Simulation summary

According to vdW-DF2, monoclinic BaAuSbTe3(010) surface (#11) (11.1 Å film) (remark: doubtful: it includes the strain energy of another functional's geometry) has a specific surface energy of 0.33 J m-2.

According to PBEsol, cubic Mn3Co8Si5 (#221) has a density of states N(E) averaged over approximately EF ± 0.4 eV of 0.416 states/eV per atom, a degree of spin polarisation around EF of 14.85 % and a largest local spin magnetic moment μ_spin of 3.034 Bohr magnetons.

At the r2SCAN level, monoclinic Sr2NbN3 (#15) shows a formation energy from the elements of -1.30 eV/atom.

At the HSE06 level, Zn substituting for Cu (next to 8 Cu) in Pd3Cu4 (R-3) (1 in 16) (remark: doubtful) shows a density of states N(E) averaged over approximately EF ± 0.4 eV of 0.190 states/eV per atom.

According to r2SCAN, the (001) surface of CoCu8 (I4/mmm) (5.3 Å film) has a mean nearest-neighbour (NN) spacing of 2.502 Å, a slab thickness d between the centres of the outermost atoms of 3.567 Å and a minimum atomic pair distance r_min of 2.499 Å.

At the HSE06 level, tetragonal Hf4Fe2PdPtSb4 (#82) shows a volume of 19.6 Å³/atom.

At the HSE06+D3(BJ) level, TaNb5C3Se6 (Cm) shows a density of states N(E) averaged over approximately EF ± 0.4 eV of 0.186 states/eV per atom and an enthalpy of mixing ΔH_mix from the R-3m end members Nb2CSe2 and Ta2CSe2 of -1.909 meV per atom.

According to PBEsol, tetragonal BaAg2Sb2(110) surface (#129) (7.2 Å film) has a computed VBM–CBM gap of 0.00 eV.